Calculated properties

MACE-MPA-0 (machine-learned potential) predicts that PbAgEr in P6̄2m has a heat of formation of -0.37 eV/atom.
DFT (LDA) gives Cu₄AgPt₃ in Pmm2 (remark: doubtful: it includes the strain energy of another functional's geometry) a heat of formation of -0.05 eV/atom.
DFT (r2SCAN) predicts that Al₂BiLuO₆ in P4/mmm has a heat of formation of -2.79 eV/atom.
PBEsol+D3 predicts that ZnBa₂AsSb in Cmc2₁ (remark: doubtful: it includes the strain energy of another functional's geometry) has a heat of formation of -0.89 eV/atom.
MACE-MPA-0 (machine-learned potential) predicts that CaGeTe2O8 in R-3m has a heat of formation of -1.37 eV/atom.
DFT (r2SCAN) predicts that ordered Cd₀.₂₅Hg₀.₅Zn₀.₂₅Te in I4̄ has a heat of formation of -0.37 eV/atom.
LAK predicts that ordered WSe₁.₅Te₀.₅ in P3m1 (remark: doubtful: it includes the strain energy of another functional's geometry) has a heat of formation of -0.34 eV/atom.
MACE-MPA-0 (machine-learned potential) predicts that ZnSr₂Sb₂ in Cmc2₁ has a heat of formation of -0.81 eV/atom.
hybrid DFT (HSE06) gives Sn₂CdBaO₆ in R32 a heat of formation of -1.82 eV/atom.
DFT (LDA) predicts that HfNb2Si2C5 in P3m1 (remark: doubtful: it includes the strain energy of another functional's geometry) has a heat of formation of 0.07 eV/atom.
r2SCAN+rVV10 gives Nb2Mo2S7Se in P3m1 (remark: doubtful: it includes the strain energy of another functional's geometry) a heat of formation of -1.10 eV/atom.
SevenNet-0+D3(BJ) (machine-learned potential) gives TlHg₂LiS₄ in I4̄2m a heat of formation of -0.45 eV/atom.
PET-MAD-S 1.6 (machine-learned potential) gives CuInSeS in P-4 a heat of formation of -0.60 eV/atom.
DFT-PBEsol gives ZrMoCN in P3m1 a heat of formation of -0.49 eV/atom.
MS2 gives AsS in P3̄m1 (remark: doubtful: it includes the strain energy of another functional's geometry) a heat of formation of -0.06 eV/atom. In the lab, AsS (β, realgar) shows a formation enthalpy of -31 kJ/mol (298.15 K).
hybrid DFT (HSE06) predicts that Ag2AlGaS2Te2 in C2 has a heat of formation of -0.57 eV/atom.
WC predicts that CoNi5Si6 in Pmm2 has a heat of formation of -0.54 eV/atom.
MACE-MPA-0 (machine-learned potential) gives NaAuO2 in Cmcm a heat of formation of -0.88 eV/atom.
DFT (LDA) gives InLi₂BS₄ in Aem2 (remark: doubtful: it includes the strain energy of another functional's geometry) a heat of formation of -0.93 eV/atom.
SCAN predicts that CaSb₂O₆ in P4/mmm (remark: doubtful: it includes the strain energy of another functional's geometry) has a heat of formation of -1.97 eV/atom.
rev-vdW-DF2 gives monoclinic NbTe₂ in C2/m a heat of formation of -0.45 eV/atom.
BEEF-vdW gives Ru₄Sc₃Sb in R3̄m a heat of formation of -0.57 eV/atom.
DFT (LDA) gives BiAsTe₃ in C2/m a heat of formation of -0.08 eV/atom.
DFT-PBEsol predicts that Ir₅Ta₄P₅ in I4̄ has a heat of formation of -0.48 eV/atom.
MS-PBEl predicts that Pt₄Se in P4̄2₁c has a heat of formation of 0.19 eV/atom.
DFT-PBEsol gives AsAl3N2P2 in P3m1 a heat of formation of -0.47 eV/atom.
rev-vdW-DF2 gives rock-salt GeSe a heat of formation of -0.25 eV/atom. When GeSe (Pnma) is measured, the formation enthalpy is -50.3 kJ/mol (298.15 K, fluorine combustion calorimetry).
DFT-PBEsol predicts that WAs in P4/nmm has a heat of formation of 0.05 eV/atom.
hybrid DFT (HSE06) predicts that Mo₄V₂Ta₃ in P3̄m1 has a heat of formation of -0.10 eV/atom.
BLYP gives NiPdPt₂Co₂ in P4mm (remark: doubtful: it includes the strain energy of another functional's geometry) a heat of formation of 0.05 eV/atom.
hybrid DFT (HSE06) predicts that NaYSrSe₃ in Cmcm (remark: doubtful: it includes the strain energy of another functional's geometry) has a heat of formation of -1.83 eV/atom.
vdW-DF-cx predicts that TaSn3Se8 in P-3m1 (remark: doubtful: it includes the strain energy of another functional's geometry) has a heat of formation of -0.46 eV/atom.